First-principles data

[r²SCAN] GaAs, defect pair of an As vacancy and As-site Si, charge state 0 (remark: such values missed their lab check; one k-point can split like atoms by about 0.3 eV): initial-state As 3d binding-energy shift from the perfect crystal (one atom 3.3 Å from the defect's centre) = 0.00 eV, initial-state As 3d binding-energy shift from the perfect crystal (one atom 4.4 Å from the defect's centre) = -0.06 eV, initial-state As 3d binding-energy shift from the perfect crystal (one atom 4.5 Å from the defect's centre) = 0.21 eV, initial-state As 3d binding-energy shift from the perfect crystal (one atom 5.1 Å from the defect's centre) = 0.08 eV, initial-state As 3d binding-energy shift from the perfect crystal (one atom 5.2 Å from the defect's centre) = -0.02 eV, initial-state As 3d binding-energy shift from the perfect crystal (mean over 3 atoms 5.3 Å from the defect's centre, the lower in value of 2 sorts there) = -0.08 eV